Formula; Symmetry; Case; Theory; Remark; Result
ThCoSi; I41md; -; r2SCAN meta-GGA; -; "highest magnetic moment on any atom 0.78 μ_B; volume magnetization μ_0M 0.15 T; absolute value of the spin polarization at E_F 1 %; energy of the lowest non-ferromagnetic order relative to the ferromagnetic state 10.1 meV per magnetic atom"
PtV4N3; P63/mmc; no spin; r2SCAN meta-GGA; -; average volume per atom 9.9 Å^3/atom
ScSiTe3; R-3; -; r2SCAN meta-GGA; -; bulk modulus K 18 GPa
Ca2Ga(CN2)2N; P21/m; -; r2SCAN meta-GGA; -; E_f -0.89 eV/atom
BiNi2TiO6; R3; -; r2SCAN+U+rVV10; -; calculated minimum direct energy gap 1.82 eV
Ag2ReCl6; P-31m; -; HSE06 hybrid DFT; -; calculated energy band gap 2.44 eV
Ba3RuNb4O15; P4/mbm; -; r2SCAN meta-GGA; -; "density ρ 5.93 g cm⁻³; formation energy with respect to competing phases 27 meV per atom; E_coh per atom 6.38 eV/atom"
CsSrYAs2; Cmc21; ISPIN = 1; r2SCAN meta-GGA; -; E_f -1.17 eV/atom
NbSi; Cmcm; -; r2SCAN meta-GGA; -; total magnetic moment per atom 0.00 μ_B/atom
Hg3BeS4; I-42m; -; r2SCAN+rVV10; -; average volume per atom 22.1 Å^3/atom
MnGaAlS4; P3m1; -; r2SCAN+rVV10; -; "shear modulus G 24 GPa; Young's modulus (Y) 60 GPa"
Mn2Fe2Co; R3m; -; r2SCAN meta-GGA; -; bulk modulus K 138 GPa
CO2; P42/mnm; -; optB86b-vdW; -; total magnetic moment per atom 0.00 μ_B/atom
Li2AgBi; Pnma; -; r2SCAN+D4; -; bulk modulus K 39 GPa
α-BeCl2; Ibam; -; r2SCAN meta-GGA; -; bulk modulus K 8 GPa
C14 Laves phase UNi2; -; -; r2SCAN meta-GGA; -; bulk modulus K 147 GPa
NaBaTaReO6; P42/mmc; -; HSE06 hybrid DFT; -; average volume per atom 12.7 Å^3/atom
RhVS3; P21/c; -; r2SCAN+rVV10; -; average volume per atom 16.0 Å^3/atom
CuScSiS4; I-4; -; r2SCAN meta-GGA; -; E_f -1.08 eV/atom
La2GdScRuI5; P1; -; r2SCAN meta-GGA; -; average volume per atom 36.6 Å^3/atom
InNb6Te3Se5; P-6; -; PBEsol+DMFT at 600 K with a fixed double counting, paramagnetic; -; "DMFT gap in the paramagnetic phase 0.0 eV; m*/m_band (DMFT) 1.10; DMFT-calculated electronic heat capacity coefficient per f.u. 14.4 mJ/(mol K²); highest DMFT-calculated instantaneous local moment along the quantization axis 1.69 μ_B; largest long-time local moment (z component, paramagnetic DMFT) 0.10 μ_B"
LaHfNbO5; Pca21; -; r2SCAN meta-GGA; -; E_f -3.44 eV/atom
CaZr5C3; P21/m; -; r2SCAN meta-GGA; -; "density ρ 5.23 g cm⁻³; formation energy with respect to competing phases 60 meV per atom; E_coh per atom 6.61 eV/atom; density of states at the Fermi energy 0.46 per eV per atom"
RuCu3Si3; P1; -; r2SCAN meta-GGA; -; average volume per atom 12.8 Å^3/atom
(10-1)-oriented Rb3K(BF4)4 surface; Pm; -; r2SCAN meta-GGA; -; γ_surf 0.21 J/m²
Ir2VO7; C2/c; -; r2SCAN+rVV10; -; average volume per atom 10.2 Å^3/atom
Bi2IrO5; C2/c; -; r2SCAN+rVV10; the magnetic order is undecided; "highest magnetic moment on any atom 0.26 μ_B; volume magnetization μ_0M 0.00 T; absolute value of the spin polarization at E_F 0.00 %; energy of the lowest non-ferromagnetic order relative to the ferromagnetic state -1 meV per magnetic atom"
(10-15)-oriented LaGaAl surface; P3m1; -; r2SCAN meta-GGA; -; γ_surf 1.01 J/m²
MnFeSi5; P2/m; -; r2SCAN meta-GGA; -; average volume per atom 13.1 Å^3/atom
B4CN4; P3m1; -; r2SCAN+rVV10; -; total magnetic moment per atom 0.00 μ_B/atom
MnVF4; Cmmm; -; r2SCAN+U; -; E_f -2.97 eV/atom
Pa2GeS; I41/amd; -; r2SCAN meta-GGA; -; E_f -1.15 eV/atom